[PBE] C12CdLi (space group P6/mmm, #191) (remark: doubtful): theoretical density = 2.256 g/cc, c-axis length = 12.14 Å, average distance from the Cd site to its 12 nearest neighbors = 4.349 Å
[PBE] Y5Al2N7 (space group R-3m): theoretical density = 5.455 g/cc, mean distance to the closest neighbouring atom = 2.338 Å, a-axis lattice constant = 3.332 Å, c-axis length = 56.68 Å, average distance from the Y site to its 6 nearest neighbors = 2.402 Å